A neutral Pt vacancy (next to 6 Pt and 6 Rh) in Rh3Pt5 in C2 (32-atom cell, Pt-rich) was studied in PBEsol, where its E_f equals 1.37 eV.